{"compound": "MnGeO₄", "space_group": "Cmmm", "system": "temperature: 300", "method": "Boltzmann equation in the hybrid HSE06", "mean width of the phonons, as a share of their frequency, at 300 K by the Boltzmann equation in HSE06 [%]": 0.79, "share of the lattice thermal conductivity that is tunnelling between modes at 300 K by the Boltzmann equation in HSE06 [%]": 0.53}
{"compound": "La2W3O12", "space_group": "P-421m", "method": "r2SCAN0", "static dielectric constant": 7.4}